DFT results

PET-OMat-S (machine-learned potential) run on PdMoTe4 (P2/m) (remark: doubtful: it includes the strain energy of another functional's geometry) finished: formation energy = -0.14 eV atom⁻¹